[PBEsol on HSE06 geometries] gallium nitride GaN, B_Ga–Ca_Ga pair, charge 0, spin 1/2, about Cs symmetry, nucleus: Ga with 4 N at 1.95 Å, 3.46 Å from the atom with the most spin (remark: the isotropic part lacks core polarization): Fermi contact term for ⁶⁹Ga = -14.5 MHz, ⁶⁹Ga anisotropic hyperfine parameter b (A∥ = a + 2b) = 0.61 MHz
[HSE06] gallium arsenide GaAs, Se_As–V_Ga pair, charge -1, spin 1/2, about Cs symmetry, nucleus: Ga with 4 As at 2.43 to 2.48 Å, 2.43 Å from the atom with the most spin, mean of 2 alike (remark: probably depends on the cell's size; rough, as it's sensitive to the k-mesh; the isotropic part lacks core polarization): Fermi contact term for ⁶⁹Ga = -34.9 MHz, ⁶⁹Ga anisotropic hyperfine parameter b (A∥ = a + 2b) = 2.20 MHz